Computed values

Within PBEsol ΔSCF on r²SCAN+rVV10 geometries, a surface Al atom (bonded to 4 O, and to Cl of the adsorbate; 1.0 Å below the adsorbate-free surface's top heavy atom) beside intact adsorbed TiCl4 on bare a-Al2O3 surface (adsorbed at a surface density of 0.90 × 10¹⁴ per cm²) (remark: its lab check passed, but had no case like this; one small patch, and a learned potential made the glass; at best metastable, as a reacted form is lower) is found to have a ΔE_B(Al 2p3/2) relative to the substrate line of 0.49 eV.